DFT results

## aqueous [Ge(HO2)2(OH)3]⁻ ion, trigonal bipyramidal, singlet, ligand bound by 2 O, protonated at O ×2; ligand, in any protonation state: peroxide
B3LYP-D4/C-PCM with 12 explicit outer waters results
dav(Ge–O_ligand): 1.932 Å
average Ge–OH bond length: 1.809 Å
no. of H-bonds donated to outer H₂O: 5
number of H-bonds accepted by the solute from the outer waters: 6